According to DD-PBE0 on HSE06 geometries, a manganese atom occupying a gallium lattice site paired with a silicon atom occupying a gallium lattice site in wurtzite GaN (charge +1, spin 2, about Cs symmetry, nucleus: Mn with 4 N at 1.94 to 2.09 Å, part of the defect and with the most spin) (remark: transition-metal guests' couplings missed their lab check; the orbital term is left out, and may be large) has an isotropic part of the manganese-55 hyperfine interaction of -90.6 MHz and an A_aniso(⁵⁵Mn) (A∥ = A_iso + 2A_aniso) of 20.8 MHz.